HSE06 hybrid DFT predicts that CeBi2O4Se (P4/mmm, no. 123) has a theoretical Eg^dir of 1.50 eV.